DFT results

With r2SCAN, we obtain for Pb2SeS (space group R-3m) a B_0 of 54 GPa.
Calculations on TiSn2O6 (space group P42/mnm) with r2SCAN+rVV10 yield a B_0 of 222 GPa.